Computed values

At the RPBE ΔSCF on r2SCAN+rVV10 geometries level, a surface Ir atom (bonded to 9 Ir, and to S of the adsorbate; 0.1 Å above the adsorbate-free surface's top heavy atom) beside reacted H2S (split into S (on Ir) and 2 × H (on Ir)) on uncovered (111) face of iridium (coverage 0.98 per nm²) (remark: other products may be lower) shows an Ir 4f7/2 binding energy (referenced to the Fermi level, calibrated to one measured line) of 60.61 eV and a XPS chemical shift of Ir 4f7/2 from the substrate component of -0.20 eV.